Simulation summary

- Al₃Ti (I4/mmm), Hᵢ center, Al3Ti-type structure: r2SCAN meta-GGA (remark: not checked against measurements) defect formation energy relative to the lowest-energy H site at the Al-rich limit where a native defect becomes spontaneous 0.00 eV, defect formation energy relative to the lowest-energy H site at the Ti-rich limit where a native defect becomes spontaneous 0.00 eV, formation energy relative to the most stable H site, at the midpoint of the chemical potential range 0.00 eV
- TiSi₂ (Cmcm), Hᵢ center: r2SCAN meta-GGA (remark: not checked against measurements) defect formation energy relative to the lowest-energy H site at the Ti-rich limit where a native defect becomes spontaneous 0.99 eV, defect formation energy relative to the lowest-energy H site at the Si-rich limit where a native defect becomes spontaneous 0.34 eV, formation energy relative to the most stable H site, at the midpoint of the chemical potential range 0.38 eV